Computed values

Within PBEsol on HSE06 geometries, lanthanum substituting for hafnium neighboring tungsten substituting for hafnium (La_Hf–W_Hf) in m-HfO2 (charge +2, spin 1/2, about C1 symmetry, nucleus: O with 2 Hf at 2.04 to 2.08 Å, 1 O at 2.09 Å and 1 La at 2.36 Å, 2.09 Å from the atom with the most spin) is found to have a ¹⁷O isotropic hyperfine coupling constant of -38.5 MHz, an A_dip(¹⁷O) (A∥ = A_iso + 2A_dip) of -63.4 MHz, an oxygen-17 quadrupole coupling constant (QCC) of -5.74 MHz and a site spin magnetisation (Voronoi-cell integration) of 0.393 electrons.